Computed values

Within PBEsol on HSE06 geometries, a Ga dangling bond (backed by two As and one O) (charge +1; 0.8 Å into the In0.5Ga0.5As from the interface; nearest its centre are Ga at 0.0 Å, O at 1.8 Å and As at 2.4 Å) in a stack of Al$_2$O$_3$ film on a cation-terminated (001) In$_{0.5}$Ga$_{0.5}$As substrate (remark: atoms' shifts narrowly missed their lab check; one small model of the interface; the alloy is an ordered stand-in) is found to have a defect-induced Ga 2p BE shift in the initial-state approximation (one atom, 3.6 Å from the defect center) of 0.27 eV, a defect-induced In 3d BE shift in the initial-state approximation (one atom, 3.8 Å from the defect center) of 0.29 eV, a defect-induced O 1s BE shift in the initial-state approximation (one atom, 3.8 Å from the defect center) of 0.24 eV, a defect-induced As 3d BE shift in the initial-state approximation (one atom, 4.0 Å from the defect center) of 0.21 eV, a defect-induced O 1s BE shift in the initial-state approximation (one atom, 4.0 Å from the defect center) of 0.18 eV and a defect-induced O 1s BE shift in the initial-state approximation (one atom, 4.1 Å from the defect center) of 0.18 eV. Within PBEsol on HSE06 geometries, an N vacancy (charge 0; spin moment 1 μB; 4.2 Å into the GaN from the interface at the Ga face (0001) of GaN; nearest its centre are Ga at 1.9 Å, Ga at 1.9 Å and Ga at 1.9 Å) in a stack of fully strained Al$_{0.25}$Ga$_{0.75}$N on (0001) GaN (remark: atoms' shifts narrowly missed their lab check; one small model of the interface; the alloy is an ordered stand-in) is found to have a defect-induced Ga 2p XPS binding energy shift in the initial-state approximation, averaged over 4 atoms located 1.9 Å from the center of the defect of 0.34 eV, a defect-induced N 1s XPS binding energy shift in the initial-state approximation, averaged over 5 atoms located 3.1 Å from the center of the defect of 0.14 eV, a defect-induced N 1s XPS binding energy shift in the initial-state approximation, averaged over 6 atoms located 3.2 Å from the center of the defect of 0.01 eV, a defect-induced Ga 2p BE shift in the initial-state approximation (one atom, 3.2 Å from the defect center) of -0.02 eV and a defect-induced N 1s BE shift in the initial-state approximation (one atom, 3.3 Å from the defect center) of -0.04 eV.